Simulation summary

Within r2SCAN+rVV10, Hf2Sb (#12) is found to have a volume of 22.3 Å³ per atom.
Within PBEsol, GaN: GaN with 1 In, 2 N and 1 Si added, and 2 Ga removed, in charge state +1, structure 960c1d is found to have an E_rel (start = 0) of -2.53 eV.